First-principles data

Task: estimate the RPBE//rev-vdW-DF2 result for Rh(CH2CHCH2)3* → Rh(CH2CHCH2)2(CH2CHCH)* + H* on Rh(211) already carrying 7.3 × 10¹⁴ CO/cm² (1.78 nm² surface supercell) (remark: the barrier may be too high, as the path starts above the reactants' lowest state; any barrier to entering the layer is left out).
Answer: apparent activation barrier, referenced to the gas-phase reactant 2.90 eV

Q: What does RPBE//rev-vdW-DF2 give for the reaction Ru(dmpd)2* → Ru(CH3C(CH)CHC(CH2)CH3)(dmpd)* + H* on Ru(10-15) precovered with 11.8 H per nm² (1.69 nm² cell, dmpd: 2,4-dimethylpentadienyl)?
A: The apparent activation barrier, referenced to the gas-phase reactant is 1.33 eV.

Task: estimate the optB88-vdW//rev-vdW-DF2 result for the reaction HCHO* → CH2* + O* on Mo(110) precovered with 6.2 I per nm² (1.12 nm² cell) (remark: the same calculation in rev-vdW-DF2 missed its lab check on clean surfaces' barriers; any barrier to entering the layer is left out).
Answer: apparent activation barrier, referenced to the gas-phase reactant -1.05 eV

Q: What does RPBE//rev-vdW-DF2 give for the reaction Cu(P(CH3)3)(Cp)* → Cu(P(CH3)3)* + (Cp)* on Al-terminated θ-CuAl2(001) precovered with 6.0 C2H5 per nm² (1.83 nm² surface supercell) (remark: the saddle has no imaginary mode on a rigid slab; the surface itself rearranges; the layer rearranges into a higher form than its reference, and a lower one may exist; the search may have missed a lower arrangement of the layer; getting through the layer probably has a higher barrier)?
A: The apparent activation barrier, referenced to the gas-phase reactant is 4.66 eV.

Q: What does r2SCAN+rVV10//rev-vdW-DF2 give for the reaction Ir(C2H4)2(Cp)* → Ir(C2H4)2* + (Cp)* on Ir(211) (remark: the same calculation in rev-vdW-DF2 missed its lab check; the saddle has no imaginary mode on a rigid slab; it probably has a faster way to split)?
A: The apparent activation barrier, referenced to the gas-phase reactant is -5.62 eV.

Task: estimate the r2SCAN+rVV10//rev-vdW-DF2 result for the reaction C2H2* → 2 CH* on Ru/Si-terminated CsCl-type RuSi(110) precovered with 14.4 Si per nm² (0.97 nm² surface supercell) (remark: the same calculation in rev-vdW-DF2 missed its lab check on clean surfaces' barriers; the barrier may be too high, as the path starts above the reactants' lowest state; the surface itself rearranges).
Answer: apparent activation barrier, referenced to the gas-phase reactant -0.73 eV and transition-state energy relative to that on the clean surface, both referenced to the gas phase 0.07 eV

Q: What does RPBE//rev-vdW-DF2 give for the reaction Al(CH3)2Cl* → Al(CH3)Cl* + CH3* on Al-terminated γ-TiAl(110) precovered with 8.8 Cl per nm² (1.37 nm² surface supercell) (remark: the layer has a lower arrangement that the search missed; the barrier may be far too high, as the path may not begin at the reactant's lowest pose; the saddle has no imaginary mode on a rigid slab; the surface itself rearranges; counts from the reactant's rearranged layer; the top may be too high, as its layer is in a higher form than the reactant's; the search may have missed a lower arrangement of the layer; may include a further rebuilding of the surface; the layer is metastable; the saddle is mainly another motion than the bond's breaking)?
A: The apparent activation barrier, referenced to the gas-phase reactant is 3.59 eV.

Q: What does RPBE//rev-vdW-DF2 give for the reaction Ru(Me-amd)2(CO)2* → Ru(Me-amd)2(CO)* + CO* on Al-terminated RuAl(100) precovered with 14.9 Al per nm² (1.61 nm² cell, Me-amd: N,N'-dimethylacetamidinate) (remark: the saddle has no imaginary mode on a rigid slab; the surface itself rearranges; the layer is metastable; an earlier saddle may be higher)?
A: The apparent activation barrier, referenced to the gas-phase reactant is 2.11 eV.

Task: estimate the r2SCAN+rVV10//rev-vdW-DF2 result for the decomposition of SiH2I2* to SiH2I* + I* over silicon-terminated CoSi2(111) with preadsorbed cobalt (5.4 atoms/nm²) (1.12 nm² surface supercell) (remark: the same calculation in rev-vdW-DF2 missed its lab check on clean surfaces' barriers; the saddle has no imaginary mode on a rigid slab; may include the slab's own magnetism; the barrier may be too low, as DFT didn't follow the whole path; an earlier saddle may be higher).
Answer: apparent activation barrier, referenced to the gas-phase reactant -2.57 eV

Q: What does optB88-vdW//rev-vdW-DF2 give for the reaction SiH3Cl* → SiH3* + Cl* on Si-terminated C54-TiSi2(111) precovered with 15.4 F per nm² (1.36 nm² cell) (remark: the same calculation in rev-vdW-DF2 missed its lab check on clean surfaces' barriers; the layer has a lower arrangement that the search missed; the barrier may be too high, as the path starts above the reactants' lowest state; the surface itself rearranges; counts from the reactant's rearranged layer; the top may be too high, as its layer is in a higher form than the reactant's; may include a further rebuilding of the surface)?
A: The apparent activation barrier, referenced to the gas-phase reactant is 1.52 eV.

Q: What does RPBE//rev-vdW-DF2 give for the reaction Zr(CH3)2Cp2* → Zr(CH3)Cp2* + CH3* on Al-terminated D023-ZrAl3(110) (remark: the barrier may be too low, as DFT didn't follow the whole path; the barrier may be far too high, as the path may not begin at the reactant's lowest pose)?
A: The apparent activation barrier, referenced to the gas-phase reactant is 0.72 eV.

Q: What does RPBE//rev-vdW-DF2 give for the reaction CH2CCH2* → CH2CCH* + H* on Co(0001) (remark: the saddle is mainly another motion than the bond's breaking)?
A: The apparent activation barrier, referenced to the gas-phase reactant is -0.34 eV.

Task: estimate the RPBE//rev-vdW-DF2 result for the reaction Mo((CH3)3CN)2(N(CH3)2)2* → Mo(CH3C(CH2)(CH3)N)((CH3)3CN)(N(CH3)2)2* + H* on Mo/Si-terminated tetragonal MoSi2(110).
Answer: apparent activation barrier, referenced to the gas-phase reactant 1.64 eV

Task: estimate the optB88-vdW//rev-vdW-DF2 result for the reaction ScCp3* → ScCp2* + (Cp)* on Al/Sc-terminated Al3Sc(111) precovered with 10.3 Sc per nm² (2.03 nm² surface supercell) (remark: the same calculation in rev-vdW-DF2 missed its lab check on clean surfaces' barriers; the program warned about an electronic state; only an estimate, as no saddle converged).
Answer: apparent activation barrier, referenced to the gas-phase reactant -3.65 eV

Task: estimate the optB88-vdW//rev-vdW-DF2 result for the reaction Ni(EtCp)2* → Ni(cyclo[C(CHCH3)CHCHCHCH])(EtCp)* + H* on Ni/Si-terminated NiSi(111) precovered with 5.2 Cl per nm² (1.54 nm² surface supercell) (remark: the same calculation in rev-vdW-DF2 missed its lab check on clean surfaces' barriers; the layer rearranges into a higher form than its reference, and a lower one may exist; the search may have missed a lower arrangement of the layer; any barrier to entering the layer is left out).
Answer: apparent activation barrier, referenced to the gas-phase reactant -0.75 eV

Task: estimate the r2SCAN+rVV10//rev-vdW-DF2 result for Cl elimination from adsorbed SiCl4 to adsorbed SiCl3 on Si-terminated RhSi(011) (MnP-type, lattice axes b < a < c) carrying 10.1 F/nm² (1.58 nm² surface supercell) (remark: the same calculation in rev-vdW-DF2 missed its lab check on clean surfaces' barriers; the layer has a lower arrangement that the search missed; the saddle has no imaginary mode on a rigid slab; the surface itself rearranges; counts from the reactant's rearranged layer; the top may be too high, as its layer is in a higher form than the reactant's; may include a further rebuilding of the surface; the saddle is mainly another motion than the bond's breaking).
Answer: apparent activation barrier, referenced to the gas-phase reactant 1.71 eV and transition-state energy relative to that on the clean surface, both referenced to the gas phase 1.19 eV